DFT results

[LAK on r2SCAN geometries] amorphous InGaZnO4 with a low mass density of 4.75 g cm⁻³, In atom (neighbours O at 1.99, 2.06, 2.14, 2.14 and 2.51 Å; nearest metal In at 3.13 Å; 2.62 Å from the defect) at interstitial H (charge 0; as H on metal; nearest metals Zn at 1.7 Å, In at 2.6 Å, In at 2.8 Å, In at 3.0 Å and Ga at 3.2 Å) (remark: a learned potential made the glass; the structure isn't a minimum in HSE06; this form is never the stable one in HSE06): s contribution to the local spin moment in the PAW sphere = -0.004 electrons, p spin population ρ_p inside the atom's PAW sphere = -0.004 electrons, d spin density integrated over the atom's PAW sphere = 0.002 electrons